Mg2ScTaO6 [No. 25] by LDA (remark: doubtful: it relaxed to a cell whose proportions differ from the given one's by over 8%) -> average electron effective mass 0.41 mₑ
In2Cd3SnO8 [Cm] by mBJ -> average electron effective mass 0.29 mₑ
SnCl4 [No. 13] by r2SCAN+rVV10 -> average electron effective mass 0.81 mₑ
Cd3MnTe4 [Pmm2], +1.5% biaxial strain in the (001) plane by PBEsol -> average electron effective mass 0.13 mₑ
Hf3TiO8 [No. 38] by PBEsol (remark: doubtful) -> average electron effective mass 1.41 mₑ
GaAl5P6 [Cm] by PBE (remark: doubtful) -> average electron effective mass 0.35 mₑ
AuAlZr2O6 [No. 25] by PBEsol -> average electron effective mass 0.65 mₑ
Sc3InN4 [No. 139] by SCAN -> average electron effective mass 0.34 mₑ